DFT results

With PET-MAD-S 1.6+D3(BJ) (machine-learned potential), we obtain for ZrSnS2Se2 (space group P3m1) (+2% uniaxial strain along [1-100]) a strain energy of 3.302 meV per atom and a uniaxial stress (+ tensile, − compressive) of 2.144 GPa.